Calculated properties

[HSE06+D3(BJ)] Hf2Ti2Se5Te3 in Pm, no. 6, sheet, number of layers: 2: D(E) averaged from about 0.2 eV below to about 0.2 eV above E_F = 0.153 states/eV per atom
[BEEF-vdW] Zr3IrGa5 in P-62m, no. 189, (10-10) surface, 5.7 Å thick: D(E) averaged from about 0.2 eV below to about 0.2 eV above E_F = 0.645 states/eV per atom
[r2SCAN+rVV10] Sr2HfBiO6 in P2_1/c, no. 14, (010) surface, 8.9 Å thick (remark: doubtful: a missing or small moment may come from starting with too little spin, or none): D(E) averaged from about 0.2 eV below to about 0.2 eV above E_F = 0.205 states/eV per atom
[HSE06 hybrid DFT] Pt4Pd5Zn4 in I4/m, no. 87, (110) surface, 13.7 Å thick: D(E) averaged from about 0.2 eV below to about 0.2 eV above E_F = 0.372 states/eV per atom
[r2SCAN meta-GGA] NbGeAs in P4/nmm, (100) surface, 8.9 Å film: D(E) averaged from about 0.2 eV below to about 0.2 eV above E_F = 0.463 states/eV per atom
[r2SCAN meta-GGA] Ag5Se2S in Imm2: D(E) averaged from about 0.2 eV below to about 0.2 eV above E_F = 0.494 states/eV per atom
[GGA-PBEsol] Ti5Nb in Amm2, no. 38, (010) surface, 6.5 Å thick: D(E) averaged from about 0.2 eV below to about 0.2 eV above E_F = 1.569 states/eV per atom
[DFT-LDA] Hf6GaBi2 in P-62m, no. 189: D(E) averaged from about 0.2 eV below to about 0.2 eV above E_F = 0.352 states/eV per atom